Computed values

compound  case  theory  remark  result
α-cristobalite SiO2(101) with 4.9 single silanols per nm²  band of the Si-O stretch of OH bonded to Si (mixed with the bend of OH bonded to Si; motion of the slab's own bonds; the lower in wavenumber of 2 such; 2 modes per cell) at the reacting site after the step Ru(chd)(CO)3 → Ru(chd)(CO)2* + CO (chd = 1,3-cyclohexadiene), 1.6 nm² cell  r2SCAN+rVV10  not checked against measurements; the product may have lower forms  IR intensity per cell from the dynamic dipole normal to the surface 92 km/mol
clean silicon (111)-2×2 with adatoms  band of the Si-H stretch of SiH bonded to three Si (one mode per cell) at the reacting site after the step AsH3(g) → AsH2* + H* (at an adatom and the nearest rest atom (bare Si and bare Si)), 1.5 nm² cell  GGA-PBEsol  not checked against measurements; the product may have lower forms  IR intensity per cell from the dynamic dipole normal to the surface 5.0 km/mol
amorphous InGaZnO₄ with 6.9 OH/nm²  band of the bend of OH bonded to In and Zn (the lower in wavenumber of 2 such; one mode per cell) at the reacting site after the step O-H* + O-AlMe2* → (O)2AlMe* + CH4 (earlier: AlMe3 monomer binds at O-H and loses Me as CH4), 1.2 nm² cell  rev-vdW-DF2  not checked against measurements; one small patch, and a learned potential made the glass; the product may have lower forms; less sure, as it couples to atoms that were held  IR intensity per cell from the dynamic dipole normal to the surface 16 km/mol
NH₂/NH-terminated β-Si₃N₄(0001) (6.0 NH₂ nm⁻², 6.0 NH nm⁻²)  band of the scissor of NH2 bonded to Hf (2 modes per cell) at the reacting site after the step N-Hf(NH2)(NEtMe)2* + NH3 → N-Hf(NH2)2(NEtMe)* + HNEtMe (earlier: Hf(NEtMe)4 binds at N-H and loses NEtMe as HNEtMe, then NH3 replaces the grafted group's NEtMe with NH2, releasing HNEtMe), 1.5 nm² cell  GGA-PBEsol  not checked against measurements; the product may have lower forms; rough, from few k-points  IR intensity per cell summed over both in-plane directions 45 km/mol